formula  space group  functional  wavenumber of the most intense infrared band [cm^-1]  absolute infrared intensity of the most intense band [km/mol]  sum of infrared (IR) band intensities [km/mol]  maximum polar LO phonon wavenumber [cm^-1]
Ba3AsN  No. 12  r2SCAN+rVV10 and r2SCAN  222  1627  5072  466
Ga2GeO5  No. 58  r2SCAN  466  739  5120  864
Cu2CoSiS4  I-42m  r2SCAN and PBEsol+U  474  1273  2233  503
hexagonal delafossite AgFeO2  -  r2SCAN+U and HSE06  329  2054  2843  651
La2Mo2O7  No. 58  r2SCAN+U and HSE06  592  2660  15011  801
BaP4Te2  No. 62  r2SCAN+rVV10 and r2SCAN  75  105  602  486
Y3MnAlS7  P63  r2SCAN and HSE06  197  1278  6511  499
Ba4TeSeS2  P2/m  r2SCAN+rVV10 and r2SCAN  151  424  2225  231
perovskite SmScO3  -  r2SCAN  339  745  5259  676
K3NaW2O8  No. 15  r2SCAN  861  1050  4840  951
InMoO4F  C2/m  r2SCAN  876  1411  4581  1008
Lu15YO24  C2  r2SCAN  285  4284  29619  617
alpha-ZnP2O6  C2/c  r2SCAN  885  1509  6690  1339
SrLaMnSbO6  No. 7  r2SCAN+U and HSE06  361  952  7451  678
GaSiPS  No. 156  r2SCAN+rVV10 and r2SCAN  299  474  871  495
YAu2(SO4)4  No. 12  r2SCAN and HSE06  1129  4230  17940  1285